Calculations on tetragonal Y3Sn2 intermetallic (space group P4/mbm) with r²SCAN yield a resistivity–mean free path product along the worst axis of 69.8 ×10⁻¹⁶ Ω m². With r2SCAN+rVV10, we obtain for trigonal Bi5 Ge1 Pt3 (space group P31m) a resistivity–mean free path product along the worst axis of 18.5 ×10⁻¹⁶ Ω m². Calculations on tetragonal Ti8FeCu3 intermetallic (space group P4/mmm) with r²SCAN yield a resistivity–mean free path product along the worst axis of 39.3 ×10⁻¹⁶ Ω m². With r2SCAN+rVV10, we obtain for trigonal platinum gallium selenide Pt2GaSe3 (space group P-3m1) a resistivity–mean free path product along the worst axis of 47.2 ×10⁻¹⁶ Ω m². Calculations on rhombohedral LaScNi2 intermetallic (space group R-3m) with r²SCAN yield a resistivity–mean free path product along the worst axis of 16.3 ×10⁻¹⁶ Ω m². With r²SCAN, we obtain for Ti2WPd (space group P4/mmm) a resistivity–mean free path product along the worst axis of 21.0 ×10⁻¹⁶ Ω m². With r²SCAN, we obtain for tetragonal calcium palladium gold antimonide Ca2Pd3AuSb4 (space group P-4m2) a resistivity–mean free path product along the worst axis of 30.2 ×10⁻¹⁶ Ω m². With r²SCAN, we obtain for tetragonal P1 S4 Y5 (space group I4/m) a resistivity–mean free path product along the worst axis of 13.6 ×10⁻¹⁶ Ω m². Calculations on tetragonal calcium rhodium indium silicide Ca2Rh5InSi2 (space group P4/mbm) with r²SCAN yield a resistivity–mean free path product along the worst axis of 46.9 ×10⁻¹⁶ Ω m². With r²SCAN, we obtain for tetragonal Mg2NiPd intermetallic (space group P4/mmm) a resistivity–mean free path product along the worst axis of 15.9 ×10⁻¹⁶ Ω m². With r2SCAN+rVV10, we obtain for monoclinic As3 Bi1 Sb2 Y6 (space group C2/m) a resistivity–mean free path product along the worst axis of 73.3 ×10⁻¹⁶ Ω m². With r²SCAN, we obtain for hexagonal PrNiIn intermetallic (space group P-62m) a resistivity–mean free path product along the worst axis of 22.6 ×10⁻¹⁶ Ω m². Calculations on monoclinic Ba2In2Sn3 intermetallic (space group C2/m) with r²SCAN yield a resistivity–mean free path product along the worst axis of 45.2 ×10⁻¹⁶ Ω m². Calculations on trigonal niobium molybdenum gallium carbide NbMoGaC (space group P-3m1) with r²SCAN yield a resistivity–mean free path product along the worst axis of 67.7 ×10⁻¹⁶ Ω m². Calculations on PtAu2Zn (space group P4/mmm) with r²SCAN yield a resistivity–mean free path product along the worst axis of 35.2 ×10⁻¹⁶ Ω m². Calculations on Zr5Sb (space group C2/m) with r²SCAN yield a resistivity–mean free path product along the worst axis of 20.4 ×10⁻¹⁶ Ω m². Calculations on tetragonal B1 N1 Ni1 Pa1 (space group P4/nmm) with r²SCAN yield a resistivity–mean free path product along the worst axis of 230 ×10⁻¹⁶ Ω m². Calculations on Zr5Zn2Bi (space group I4/mcm) with r²SCAN yield a resistivity–mean free path product along the worst axis of 32.3 ×10⁻¹⁶ Ω m² and a degree of spin polarization of the current of 23 %. With r²SCAN, we obtain for rhombohedral iridium telluride Ir2Te3 (space group R-3c) a resistivity–mean free path product along the worst axis of 491 ×10⁻¹⁶ Ω m². Calculations on La4BiPSe2 (space group P2/m) with r2SCAN+rVV10 yield a resistivity–mean free path product along the worst axis of 27.5 ×10⁻¹⁶ Ω m². With r²SCAN, we obtain for tetragonal lanthanum platinum gallium phosphide La2Pt4GaP3 (space group P-4m2) a resistivity–mean free path product along the worst axis of 28.4 ×10⁻¹⁶ Ω m². With r²SCAN, we obtain for orthorhombic ordered LaGe0.5Si0.5 (space group Pmc2_1) a resistivity–mean free path product along the worst axis of 38.3 ×10⁻¹⁶ Ω m². Calculations on SrCrNiAs2 (space group I-4m2) with r²SCAN yield a resistivity–mean free path product along the worst axis of 36.3 ×10⁻¹⁶ Ω m² and a degree of spin polarization of the current of 100 %. With r²SCAN, we obtain for tetragonal ScCrPt6 intermetallic (space group P4/mmm) a resistivity–mean free path product along the worst axis of 20.3 ×10⁻¹⁶ Ω m².